Q: What does DFT (PBEsol) give for Li2TaSbO6 (R3, #146)?
A: The softest optical mode frequency at q = 0 (negative if unstable) is 178.1 cm⁻¹.

Q: What does MACE-MPA-0 (machine-learned potential) give for t-zirconium dioxide?
A: The softest optical mode frequency at q = 0 (negative if unstable) is -35.71 cm⁻¹.

Q: What does PET-OMat-S (machine-learned potential) give for GaBP2 (R3m) (-0.8% biaxial strain in the (0001) plane)?
A: The softest optical mode frequency at q = 0 (negative if unstable) is 124.7 cm⁻¹.

Q: What does PBE+D3 give for Pb2In2O5 (Ima2, #46)?
A: The softest optical mode frequency at q = 0 (negative if unstable) is 40.06 cm⁻¹.

Task: estimate the DFT (PBE) result for PtNi3SiGe3 (Pm, #6).
Answer: softest optical mode frequency at q = 0 (negative if unstable) 90.13 cm⁻¹

Q: What does GFN1-xTB (tight binding) give for wurtzite InN (P63mc)?
A: The softest optical mode frequency at q = 0 (negative if unstable) is 67.89 cm⁻¹.

Q: What does DFT-LDA give for SrCdO2 (R-3m, #166)?
A: The softest optical mode frequency at q = 0 (negative if unstable) is 106.0 cm⁻¹, the direction-averaged optical dielectric constant is 4.839, the mean long-wavelength refractive index is 2.200 and the double refraction (ne − no) is -0.080.

Task: estimate the PET-OMat-S (machine-learned potential) result for BaSc2ZrO6 (P4/mmm, #123).
Answer: softest optical mode frequency at q = 0 (negative if unstable) -282.6 cm⁻¹

Q: What does rigid-ion Morse (force field) give for rutile (titania) (shear strain of +3.6% between the [110] and [001] directions)?
A: The softest optical mode frequency at q = 0 (negative if unstable) is 224.2 cm⁻¹.

Task: estimate the DFT (PBE) result for Y4Bi3Sb (Pm-3m, #221).
Answer: softest optical mode frequency at q = 0 (negative if unstable) 48.21 cm⁻¹

Q: What does MACE-MPA-0+D3(BJ) (machine-learned potential) give for ZrHfO4 (I-4m2)?
A: The softest optical mode frequency at q = 0 (negative if unstable) is 109.1 cm⁻¹.

Q: What does DFT (PBEsol) give for Sc3InGa2N6 (P3m1, #156) (-1.2% biaxial strain parallel to (0001))?
A: The softest optical mode frequency at q = 0 (negative if unstable) is 76.20 cm⁻¹, the direction-averaged optical dielectric constant is 9.514 and the mean long-wavelength refractive index is 3.084.

Task: estimate the DFT (PBEsol) result for an ultrathin sheet of MoS2 (molybdenum disulphide) (-0.8% equibiaxial in-plane strain).
Answer: softest optical mode frequency at q = 0 (negative if unstable) 287.4 cm⁻¹

Task: estimate the MACE-MPA-0 (machine-learned potential) result for B2 IrAl (Pm-3m) (-1% uniaxial strain along [111]).
Answer: softest optical mode frequency at q = 0 (negative if unstable) 253.4 cm⁻¹

Task: estimate the DFT (PBE) result for WC-type chromium monocarbide (P-6m2, #187).
Answer: softest optical mode frequency at q = 0 (negative if unstable) 540.5 cm⁻¹

Task: estimate the DFT (PBE) result for LiPd2Cu (Fm-3m, #225) (at the lattice parameters of LiPd2Ge) (remark: doubtful: differences from other cells or methods may come from unequal k-meshes, smearings or other settings).
Answer: softest optical mode frequency at q = 0 (negative if unstable) 125.5 cm⁻¹

Q: What does SevenNet-l3i5 (machine-learned potential) give for Cs2Pb2ClBr5 (Fmm2, #42)?
A: The softest optical mode frequency at q = 0 (negative if unstable) is 15.90 cm⁻¹.

Task: estimate the DFT (PBE) result for Sr2MgWO6 (strontium magnesium tungstate) (I4/m, #87).
Answer: softest optical mode frequency at q = 0 (negative if unstable) -26.22 cm⁻¹

Task: estimate the r2SCAN meta-GGA result for CdZn3S3Se (Cm, #8) (+1.6% biaxial strain parallel to (001)).
Answer: softest optical mode frequency at q = 0 (negative if unstable) 53.90 cm⁻¹, direction-averaged optical dielectric constant 5.641 and mean long-wavelength refractive index 2.375

Q: What does MACE-MPA-0 (machine-learned potential) give for MnCoSn2 (P2/m)?
A: The softest optical mode frequency at q = 0 (negative if unstable) is 57.16 cm⁻¹.

Q: What does MACE-MPA-0 (machine-learned potential) give for Fe2RhPd3Ni2 (Pmmm, #47)?
A: The softest optical mode frequency at q = 0 (negative if unstable) is 109.1 cm⁻¹.

Q: What does vdW-DF-C09 give for PtCoOSe (R3m, #160)?
A: The softest optical mode frequency at q = 0 (negative if unstable) is 98.37 cm⁻¹.

Q: What does MACE-MPA-0 (machine-learned potential) give for CoNiSi2P2 (R3m)?
A: The softest optical mode frequency at q = 0 (negative if unstable) is 74.03 cm⁻¹.

Q: What does MACE-MPA-0 (machine-learned potential) give for ZnGeN2 (zinc germanium nitride) (R3m, #160)?
A: The softest optical mode frequency at q = 0 (negative if unstable) is 117.8 cm⁻¹.